{"formula": "SiC", "sg": "#216", "case": "Si-site W at the Si core of the 90° Lomer dislocation, Burgers vector 1/2⟨110⟩, line along ⟨110⟩, glide plane (001), core structure: 5/7 ring, one defect per 12.3 Å of line", "xc": "r2SCAN meta-GGA", "remark": "not checked against measurements; the crystal between the cell's cores is strongly sheared", "transition level above the bulk valence band (+2/+1, at the core) [eV]": 0.82, "transition level above the bulk valence band (+1/0, at the core) [eV]": 1.28, "transition level above the bulk valence band (+2/+1, in the bulk) [eV]": 0.81, "transition level above the bulk valence band (+1/0, in the bulk) [eV]": 1.39}
{"formula": "amorphous In-Zn-O with In:Zn = 2:1", "case": "In atom (neighbours O at 2.12, 2.14, 2.15, 2.18, 2.22 and 2.37 Å; nearest metal Zn at 2.88 Å), defect-free, melt-quenched sample 4", "xc": "r2SCAN ΔSCF", "remark": "not checked against measurements; a learned potential made the glass", "core-level In 3d binding-energy shift (relative to its element's mean in the defect-free film) [eV]": -0.23}
{"formula": "(101) surface of α-cristobalite SiO2 with 4.9 Q³ silanols per nm²", "case": "reaction Sn-O-H* + ZnEt2 → Sn-O-ZnEt* + C2H6 (next cycle's ligand exchange; following O-H* + SnCl4 → O-SnCl3* + HCl and then O-SnCl3* + H2O → O-SnCl2(OH)* + HCl and then O-SnCl2(OH)* + H2O → O-SnCl(OH)2* + HCl and then O-SnCl(OH)2* + H2O → O-Sn(OH)3* + HCl; the grafted Sn is bonded to one O and one OH of the surface), 1.63 nm² surface cell", "xc": "transition-state theory on HSE06-D3(BJ)//r2SCAN+rVV10", "remark": "r2SCAN+rVV10 missed its lab check on barriers; the starting surface has a lower form", "log10 of the rate constant of crossing the barrier in s⁻¹ (from the adsorbed state, 300 °C)": 6.9, "log10 of the rate constant of crossing the barrier in s⁻¹ (from the adsorbed state, 400 °C)": 7.8}
{"formula": "A-La2O3", "case": "Co on the La site (Co_La), charge -2, spin 1, about C1 symmetry, nucleus: La with 7 O at 2.37 to 2.71 Å and 1 Co at 3.10 Å, 3.1 Å from the atom with the most spin", "xc": "HSE06 hybrid DFT", "remark": "hardly checked against measurements for such a metal; the isotropic part lacks core polarization", "isotropic ¹³⁹La hyperfine coupling a [MHz]": -3.78, "axial ¹³⁹La hyperfine coupling b (A∥ = a + 2b) [MHz]": -0.52}
{"formula": "wurtzite GaN", "sg": "P63mc", "case": "Sc on Ga's site next to interstitial F, in its lowest form at each charge", "xc": "DD-r2SCAN", "remark": "not checked against measurements", "relaxation volume (charge -1, Fermi level at the valence band top) [Å³]": 13.4, "relaxation volume (charge -1, Fermi level at the conduction band bottom) [Å³]": 7.4, "slope of the formation energy with tensile biaxial strain in the (001) plane (charge -1, Fermi level at the valence band top) [meV/%]": -265, "slope of the formation energy with tensile strain under uniaxial stress along [100] (charge -1, Fermi level at the valence band top, minimum over orientations) [meV/%]": -92, "slope of the formation energy with tensile strain under uniaxial stress along [100] (charge -1, Fermi level at the valence band top, maximum over orientations) [meV/%]": -82}
{"formula": "MgO", "case": "N–Li defect pair (N_O–Li_Mg), charge +3, spin 1/2, about Cs symmetry, nucleus: Mg with 6 O at 2.03 to 2.38 Å, 3.3 Å from the atom with the most spin, mean of 2 alike", "xc": "HSE06 hybrid DFT", "remark": "the isotropic part lacks core polarization", "principal ²⁵Mg hyperfine value (smallest in size) [MHz]": -0.18, "principal ²⁵Mg hyperfine value (middle in size) [MHz]": -0.21, "principal ²⁵Mg hyperfine value (largest in size) [MHz]": -0.84}
{"formula": "[Co(C6H6O7)(H2O)3]⁺(aq) = [Co(C6H5O7)(H2O)3](aq) + H⁺(aq)", "case": "ligand, in any protonation state: citrate", "xc": "r2SCAN-D4/SMD//B3LYP-D4 with no outer waters and a literature proton hydration energy", "remark": "the same calculation in ωB97M-V/SMD missed its lab check; the method's mean absolute error on like measurements is 4.0 log units; a species may have a lower form", "pKa at 25 °C": -4.5}
{"formula": "elementary step N2H4* → 2 NH2* over Ir(111) in the presence of 3.1 coadsorbed acac ligands per nm²", "case": "1.61 nm² cell, acac: acetylacetonate", "xc": "RPBE//rev-vdW-DF2", "remark": "the layer rearranges into a lower form than its reference; the layer has a lower arrangement that the search missed; the search may have missed a lower arrangement of the layer", "reverse activation barrier from the separately adsorbed products [eV]": 0.86}